{"compound": "Na2ZnTiSSe3", "space_group": "Cm", "method": "BEEF-vdW", "calculated band-gap energy [eV]": 0.7}
{"compound": "Al1 Mg2 Na1 S4", "space_group": "I-42m, no. 121", "system": "(100) surface, 9.0 Å film", "method": "HISS", "calculated band-gap energy [eV]": 3.4}